- wurtzite GaN, fluorine–vacancy complex (F_N–V_Ga), charge +1, spin 1, about Cs symmetry, nucleus: Ga with 4 N at 1.87 to 1.98 Å, 4.68 Å from the atom with the most spin: DD-PBE0 on HSE06 geometries (remark: the ground state is unsure; the isotropic part lacks core polarization) isotropic ⁶⁹Ga hyperfine coupling a -12.6 MHz, axial ⁶⁹Ga hyperfine coupling b (A∥ = a + 2b) 0.96 MHz